First-principles data

Ag2NiF5 (Pbam); r2SCAN+U; magnetic moment 0.38 μ_B/atom
FrFeCl3 (C2/c); r2SCAN+U+rVV10; magnetic moment 0.00 μ_B/atom
ZnCr2F12 (P-1); r2SCAN+U+rVV10; magnetic moment 0.13 μ_B/atom
Ba6Os2ON6 (R-3); DFT (r2SCAN); magnetic moment 0.13 μ_B/atom
Na4IrO4 (I4/m); DFT (r2SCAN); magnetic moment 0.00 μ_B/atom
maricite NaNiPO4 (Pnma); r2SCAN+U; magnetic moment 0.00 μ_B/atom
Ba4Cr2WMoO12 (R-3m); r2SCAN+U; magnetic moment 0.00 μ_B/atom
Ag2P2O7 (C2/m); DFT (r2SCAN); magnetic moment 0.00 μ_B/atom